Calculated properties

We ran HSE06 ΔSCF on r2SCAN geometries on an O atom (neighbours Ga at 1.95 Å (which has 5 O), Ga at 1.99 Å (5 O), Ga at 2.01 Å (5 O), Ga at 2.08 Å (6 O)) in amorphous InGaZnO_x (In/Ga/Zn molar ratio 1/4/1) (no defects, quench #2) (remark: not checked against measurements; a learned potential made the glass) and found that its O 1s BE shift vs. mean O BE of the defect-free film is 0.25 eV.

We ran r2SCAN on HSE06 geometries on the O self-interstitial paired with the O self-interstitial (O_i–O_i) in α-aluminum(III) oxide (R-3c) (charge +2, spin 1, about C1 symmetry, nucleus: O with 1 O at 1.31 Å and 1 Al at 1.80 Å, part of the defect, 2.67 Å from the atom with the most spin) (remark: in a test radical the isotropic part was over 25% off the all-electron value) and found that its isotropic ¹⁷O HFCC is -21.9 MHz and its ¹⁷O anisotropic HFCC A_aniso (A∥ = A_iso + 2A_aniso) is -31.3 MHz.

We ran rev-vdW-DF2//r2SCAN+rVV10 on tricarbonyl(1,3-cyclohexadiene)ruthenium adsorbed on Si(100)-(2×1), with one OH and one H on each dimer, and every OH on the same side of the row (intact molecule, surface coverage 0.85 nm^-2) (remark: not checked against measurements) and found that its electronic adsorption energy ΔE_ads, exothermic negative is -0.59 eV.

We ran r2SCAN on the Σ19 (331)[1-10] symmetric tilt grain boundary in CsCl-type RuAl and found that its site-to-nucleus distance of the largest interstitial site is 2.16 angstrom.

When a neutral As atom interacting with a neutral Hg atom in vacuum (spin-polarized (unrestricted), lowest state found) is calculated with scalar-relativistic r2SCAN, the spin-squared expectation value ⟨S²⟩ at 0.8 Å is 0.75, the spin-squared expectation value ⟨S²⟩ at 0.9 Å is 0.75, the spin-squared expectation value ⟨S²⟩ at 1 Å is 0.76, the spin-squared expectation value ⟨S²⟩ at 1.1 Å is 0.75, the spin-squared expectation value ⟨S²⟩ at 1.2 Å is 0.75 and the spin-squared expectation value ⟨S²⟩ at 1.3 Å is 0.75.

When NH3 on unpassivated amorphous InGaZnO4 (intact molecule, surface coverage 0.86 nm^-2) is calculated with rev-vdW-DF2//r2SCAN+rVV10 (remark: not checked against measurements; one small patch, and a learned potential made the glass), the electronic adsorption energy ΔE_ads, exothermic negative is -1.49 eV.

We ran LDA on polar orthorhombic (Pca21) HfO2 with Gd on 3.12% of the cation sites and Nb on 3.12% of the cation sites (stress-free, one quasi-random Hf30GdNbO64 cell, single domain, axis 1 the long one and 3 along the polarization as counted from fluorite) (remark: not checked against measurements) and found that its C44 is 94 GPa, its C55 is 99 GPa and its C66 is 141 GPa.

When the reaction O-AlMe(OiPr)* + O3 → O-Al(OiPr)(OOOMe)* (oxidant's insertion; following O-H* + AlMe2(OiPr) → O-AlMe(OiPr)* + CH4; the grafted Al is bonded to one O and one OH of the surface) on SiO2(101) surface (α-cristobalite) bearing 4.9 OH/nm² as single silanols (surface cell area 1.63 nm²) is calculated with RPBE//r2SCAN+rVV10 (remark: not checked against measurements; a barrierless path may exist; a lower path may exist; one determinant describes ozone poorly), the forward reaction barrier from the adsorbed state is 0.04 eV, the ETS − E(separated reactants) is 0.26 eV, the reverse barrier is 2.76 eV and the overall kinetic barrier (largest cumulative energy climb between any state and a later one) is 0.26 eV.

We ran r2SCAN ΔSCF on an O vacancy defect paired with substitutional N on the O site (Vac_O–N_O) in hexagonal lanthanum sesquioxide (charge -1, on the O site with 6 La at 2.73 Å and the O site with 4 La at 2.37 to 2.45 Å, atom: N with 4 La at 2.33 to 2.39 Å and 3 O at 2.97 Å, part of the defect) (remark: such values missed their lab check) and found that its N 1s BE shift referenced to the nitrogen-on-oxygen defect with charge -1 is -0.06 eV, its initial-state N 1s binding-energy shift with respect to the N_O defect with charge -1 is 0.00 eV and its final-state component of the N 1s CLS (vs. N_O with q = -1) is -0.06 eV.

When a Cl atom (in Cl2Si; bonded to Si, and to Rh of the surface; one of 2 alike) of reacted Si2Cl6 (split into 2 × Cl2Si (on Rh) and 2 × Cl (on Rh)) on bare Rh(111) (coverage 1.01 per nm²) is calculated with r2SCAN+rVV10 (remark: other products may be lower), the d_Cl-Si is 2.15 angstrom, the adsorbate–surface Cl–Rh bond length is 2.58 angstrom and the height above the topmost non-hydrogen atom of the adsorbate-free surface is 2.6 angstrom.

When orthorhombic BaNi2P4 (crystal structure from r²SCAN, cell edges a, b, c in order of increasing length) is calculated with PBEsol, the Fermi velocity averaged over the Fermi surface is 5.66 ×10⁵ m/s.

We ran HSE06 on Br on Ge's site in zinc-blende GeSi (F-43m) (with the pure elements as reservoirs) (remark: a lower state may be missing; not checked against measurements) and found that its formation energy for EF in the middle of the band gap is 3.48 eV, its stable charge state q at midgap EF is 1 e, its E_f(q = +1, EF = E_VBM) is 2.93 eV and its E_f(q = 0, EF = E_VBM) is 3.67 eV.

When the reaction Ru(chd)(CO)3* + O* → Ru(cyclo[CH2CHCHCHCHCH])(CO)3* + OH* on Ru(0001) (chd: 1,3-cyclohexadiene) is calculated with RPBE//rev-vdW-DF2, the activation energy Ea (reference: reactants adsorbed separately) is 1.95 eV.

We ran r2SCAN on an O atom (bonded to 2 In and 1 Ga; 3.53 Å from the defect) at interstitial H (charge -1; as a hydroxyl; nearest metals Zn at 2.5 Å, Ga at 2.5 Å, In at 2.7 Å, Ga at 2.8 Å and Ga at 2.8 Å) in amorphous InGaZnO_x (In/Ga/Zn molar ratio 2/2/1) (remark: not checked against measurements; a learned potential made the glass; metals trap two of the electrons, and in HSE06 such forms are almost never as stable as charge +1; without the cell's charged background, about 0.2 eV higher per unit of positive charge; with the core hole its sign may differ) and found that its initial-state O 1s core-level shift (CLS) from the mean O binding energy in the defect-free film is -0.45 eV and its initial-state chemical shift of the O 1s XPS binding energy from the same atom's defect-free value is -0.03 eV.

When 5-atom Mn nucleus on a W(110) substrate (lowest-energy flat-lying configuration) is calculated with r2SCAN+rVV10, the minimum Mn-Mn interatomic distance in the cluster is 2.74 angstrom, the distance to the nearest surface W atom is 2.55 angstrom, the net Bader charge of the cluster is 1.02 e, the net spin magnetisation of the cluster by Hirshfeld partitioning is 4.6 Bohr magnetons and the E_adh, frozen free-cluster reference (positive = bound) is 14.25 eV.

When a polar o-phase (Pca21) HfO2 (001) film with 4 layers of metal ions and vacuum on both sides (bare slab, polar direction along c, face labels follow the polarization of the bulk-truncated structure) is calculated with r2SCAN+rVV10 (remark: not checked against measurements; the film left that phase as it relaxed, and what it became depends on the search), the d_1,2 (cation layers numbered from the P+ surface) is 2.739 angstrom, the d_2,3 (cation layers numbered from the P+ surface) is 2.786 angstrom and the d_3,4 (cation layers numbered from the P+ surface) is 2.739 angstrom.

We ran ωB97M-V//ωB97X-D3(BJ) on the initial complex formed by NiCl2 and Si2H6 en route to Ni(SiH3)Cl and SiH3Cl via gas-phase silylation (S = 1) (remark: not checked against measurements) and found that its H(298 K) − ΣH(free reactants, 298 K) is -35.8 kJ mol⁻¹.

We ran HSE06 on K2SnBi (Pbcm) (r2SCAN cell and atomic positions, with b > a > c) (remark: without dispersion, so weakly bound layers or chains may lie too far apart; this method found a gap on its coarse mesh, which may be false) and found that its product of bulk resistivity and electron mean free path for current along a, with constant mean free path is 847 ×10⁻¹⁶ Ω m², its ρ₀λ product along b (constant mean free path approximation) is 552 ×10⁻¹⁶ Ω m², its product of bulk resistivity and electron mean free path for current along c, with constant mean free path is 30.6 ×10⁻¹⁶ Ω m² and its ρλ product (constant mean free path, from the direction-averaged conductivity) is 84.1 ×10⁻¹⁶ Ω m².

We ran r2SCAN on gadolinium-doped HfO2 in the polar Pca2_1 phase, Gd on 6.25% of cation sites with compensating V_O on 1.56% of O sites (stress-free, one Hf30Gd2O63 SQS, monodomain, 1 = long axis, 3 = polarization direction with fluorite as the nonpolar reference) (remark: not checked against measurements) and found that its C11 is 361 GPa, its C22 is 391 GPa, its C33 is 389 GPa, its C23 is 127 GPa, its C13 is 108 GPa and its C12 is 141 GPa.

We ran RPBE + transition-state theory with r2SCAN vibrations on Al8Mo3 (C2/m) (0.2 at.% excess Mo, monoclinic angle β = 101°) (remark: the same calculation in r2SCAN missed its lab check on diffusion in compounds; a lower path may exist) and found that its Ea of the formula-unit net-transport diffusivity (not tracer) at 300 °C, ∥ a is 2.63 eV, its log10[Df.u. (cm² s⁻¹)] for net mass transport, not tracer diffusion, at 100 °C, ∥ a is -38.2, its log10[Df.u. (cm² s⁻¹)] for net mass transport, not tracer diffusion, at 300 °C, ∥ a is -25.7 and its log10[Df.u. (cm² s⁻¹)] for net mass transport, not tracer diffusion, at 400 °C, ∥ a is -22.3.

We ran PBE0-D3(BJ) on the gas-phase reaction Ta(OMe)5 + SiH4 → TaH(OMe)4 + SiH3(OMe) (remark: not checked against measurements) and found that its 298 K reaction enthalpy is 45.2 kJ mol⁻¹ and its entropy change of the reaction at 298 K and 1 bar is 29 J/(mol K).

When an extra Pb atom in amorphous Al2O3 (charge +3, Fermi level at mid-gap, mean over cells' lowest sites) is calculated with HSE06 on r2SCAN geometries (remark: not checked against measurements; a learned potential made the glass; charge or spin leaves the guest in some cells; the glass settled further in some cells), the solution energy with a gas-phase Pb atom as reference is 1.32 eV.

When Er on a lattice site in carbon (C) (#227) (with the pure elements as reservoirs) is calculated with HSE06 (remark: not converged with the cell's size; the guest's 4f shell is frozen; not checked against measurements), the formation energy for EF in the middle of the band gap is 16.08 eV, the stable charge state q at midgap EF is -1 e, the E_f(q = +2, EF = E_VBM) is 15.27 eV, the E_f(q = +1, EF = E_VBM) is 15.44 eV, the E_f(q = 0, EF = E_VBM) is 16.45 eV and the E_f(q = -1, EF = E_VBM) is 18.73 eV.

When the gas-phase dissociation SeMe(vinyl)⁻ (in loosely held pieces) → SeMe + C2H3⁻ is calculated with ωB97M-V//ωB97X-D3(BJ) (remark: not checked against measurements; the ion is at best metastable), the energy of dissociation at 0 K is 1.93 eV.

When substitutional Ge on the C site (Ge_C) in beta-carborundum (neutral charge state) is calculated with HSE06 (partly with r2SCAN force constants) + T-matrix and Boltzmann transport (remark: the same calculation in r2SCAN missed its lab check; may not be converged in the phonon mesh), the lattice thermal conductivity (LTC) with 1 × 10^17 defects/cm^3 at T = 300 K is 538 W/m-K, the lattice thermal conductivity at 300 K for a defect concentration of 1 × 10¹⁸ cm⁻³ is 512 W/m-K, the lattice thermal conductivity (LTC) with 1 × 10^19 defects/cm^3 at T = 300 K is 407 W/m-K and the κL at 300 K with 1 × 10²⁰ defects/cm³ is 225 W/m-K.

We ran r2SCAN+rVV10 on pristine monolayer hexagonal BN (h-BN), free-standing, with a single gold atom on it (as adsorbed, periodic sheet model with 72 atoms) and found that its HOMO energy relative to the vacuum level on the atom's side is -5.36 eV and its ε_LUMO relative to E_vac on the atom's side is -3.94 eV.

We ran HISS + transition-state theory with r2SCAN prefactors on missing oxygen atom in amorphous In-Ga-Zn oxide with In, Ga and Zn in the atomic ratio 4:2:3 (remark: a learned potential made the glass; not checked against measurements) and found that its sample-to-sample spread (σ) of the diffusion activation energy Ea, q = +2, over 100–400 °C is 0.29 eV.

We ran HISS on a Si dangling bond (backed by two O and one Si) with added H near the interface of SiO2 on Si(111) (a-SiO2 side of interface 1, d = 1.4 Å) (remark: one site in one model; a lower structure may be missing; the same calculation in HSE06 missed its lab check) and found that its passivation reaction energy referenced to molecular H2 (EF at Si mid-gap, negative = exothermic) is -1.53 eV.

When gaseous AlH(NCO)⁺ (singlet, cation of: hydrido(isocyanato)aluminium) is calculated with ωB97X-D3(BJ), the Hirshfeld charge on Al is 1.09 e, the Hirshfeld charge on H is -0.02 e and the Hirshfeld charge on the isocyanato ligand is -0.07 e.

When a Ga atom (neighbours O at 1.83, 1.83 and 1.86 Å; nearest metal Ga at 3.09 Å; 1.72 Å from the defect) at an O vacancy (charge +1; the missing O was bonded to 1 In and 2 Ga; nearest metals Ga at 1.7 Å, In at 1.9 Å, Ga at 2.6 Å, Ga at 3.3 Å and In at 3.4 Å) in amorphous In-Ga oxide (In:Ga = 1:1) is calculated with LAK on r2SCAN geometries (remark: a learned potential made the glass; this form is never the stable one in HSE06), the s-orbital spin population in the atom's PAW sphere is 0.042 electrons, the p-projected spin density integrated over the atomic PAW sphere is 0.074 electrons and the d contribution to the atomic spin moment inside the PAW sphere is 0.012 electrons.

When a 5-layer stack of WSe2 in AbA BcB AbA BcB CbC stacking (stacking written from the bottom layer up, anion sites capitalized) is calculated with r2SCAN+rVV10 (remark: not checked against measurements), the Γ-point valence band edge referenced to the upper vacuum level is -5.085 eV, the share of the VBM partial charge density in layer 1 from the bottom is 5 %, the share of the VBM partial charge density in layer 2 from the bottom is 25 %, the share of the VBM partial charge density in layer 3 from the bottom is 34 %, the share of the VBM partial charge density in layer 4 from the bottom is 29 % and the share of the VBM partial charge density in layer 5 from the bottom is 7 %.

When the W-rich antiphase boundary on (0 0 1) with displacement vector 1/3[0 0 -1] in C11b WSi2 is calculated with r2SCAN, the excess volume per area (against the perfect crystal with as many atoms) is 0.35 Å, the smallest distance between two Si atoms is 2.58 angstrom, the nearest-neighbor Si-W distance (shortest) is 2.57 angstrom and the smallest distance between two W atoms is 2.84 angstrom.